Calculated properties

Cu2CdSiSTe2Se (Cm), +2.4% shear strain between [100] and [010] / PET-OMAD-S (machine-learned potential) / lowest q = 0 optical phonon frequency ν_opt (minus sign if imaginary): 39.66 cm^-1
orthorhombic Ag3NbSe2Te2 (Cmm2, No. 35) / DFT (PBEsol) / directionally averaged hole effective mass (harmonic mean): 0.445 mₑ / polycrystalline shear modulus in the Voigt-Reuss-Hill approximation: 12.57 GPa / VRH-averaged elastic modulus E: 32.38 GPa / νH: 0.288 / longitudinal wave speed cL in a polycrystal: 2.688 km/s
tetragonal CuPt2W (P4/mmm, No. 123), (100) in-plane biaxial strain of -1.5% / EAM (force field) / lowest q = 0 optical phonon frequency ν_opt (minus sign if imaginary): 73.38 cm^-1
tetragonal Al2TaTi4W3 (P4mm, No. 99) / r2SCAN meta-GGA / DOS near EF (about ±0.2 eV): 0.699 states/eV per atom
tetragonal GaInSb2 (P-4m2, No. 115), 4/4 SL / DFT (PBEsol) / atomic volume: 32 Å3/atom
tetragonal Ni3Sc2Y (P4/mmm, No. 123) / DFT (PBEsol) (remark: without LO-TO splitting) / top zone-centre optical mode: 271 cm^-1
Y2PdAg (P4/mmm) / DFT (PBEsol) / unit-cell parameter a: 3.505 Å / c-axis length: 7.123 Å / D_calc: 7.443 g/cm^3 / mean nearest-neighbor separation: 3.026 Å
2H-NbS2 (P63/mmc) / GW (G0W0 from PBE) / DOS near EF (about ±0.2 eV): 0.873 states/eV per atom
rhombohedral HgMgS2 (R-3m, No. 166) / r2SCAN meta-GGA / directionally averaged hole effective mass (harmonic mean): 1.051 mₑ
orthorhombic SSeTi2 (Imma, No. 74) / PET-OMat-S (machine-learned potential) / lowest q = 0 optical phonon frequency ν_opt (minus sign if imaginary): -39.07 cm^-1
zinc-blende AsGa (F-43m, No. 216), +0.75% shear deformation between [110] and [001] / PET-OMat-S (machine-learned potential) / lowest q = 0 optical phonon frequency ν_opt (minus sign if imaginary): 250.6 cm^-1
tetragonal IrRh2V (P4/mmm, No. 123) / SG4 / DOS near EF (about ±0.4 eV): 0.692 states/eV per atom / highest Γ-point phonon frequency of the simulation cell: 282.9 cm^-1 / formation energy referenced to the Pm-3m phases of VIr3 and VRh3: -6.335 meV per atom